Computed values

Q: What does HSE06 give for Gd$_{3}$NCl$_{6}$ (space group P$\bar{1}$)?
A: The calculated band gap is 4.92 eV.

Task: estimate the r²SCAN result for Bi5Al2O12 (space group C2/m).
Answer: volume 13.2 Å³ per atom